First-principles data

a-B$_{0.5}$N$_{0.5}$:H (24 at.% H, ρ = 3.210 g/cm³) by r2SCAN+rVV10 (remark: a learned potential made the glass; the glass is under strong stress; this method failed its lab check; its conductivities tend to be low) => AF thermal conductivity at room temperature 2.26 W/(m K), α(300 K) 0.942 mm²/s